We ran r2SCAN on HSE06 geometries on a Fe substitutional in c-Si (charge +1, spin 3/2, about Cs symmetry, nucleus: Si with 3 Si at 2.32 to 2.37 Å and 1 Fe at 2.39 Å, 2.39 Å from the atom with the most spin, mean of 2 alike) (remark: not fully relaxed; another electronic state than HSE06's; may be spin-contaminated; sensitive to the k-mesh) and found that its net spin on the atom (in its Voronoi cell) is -0.006 electrons.